Simulation summary

the reaction Cu(P(CH3)3)(Cp)* → Cu(Cp)* + P(CH3)3* on Al-terminated θ-CuAl2(001) precovered with 16.4 H per nm² (1.83 nm² cell) was studied in rev-vdW-DF2 (remark: the surface itself rearranges; the layer rearranges into a higher form than its reference, and a lower one may exist; may include a further rebuilding of the surface), where its Cu-P distance in the transition state (breaking bond) equals 3.09 Å, its magnitude of the transition state's imaginary frequency (rigid slab) equals 29 cm-1, its net Bader charge on the adsorbate in the transition state equals -0.97 e and its zero-point correction to the forward barrier equals -0.02 eV.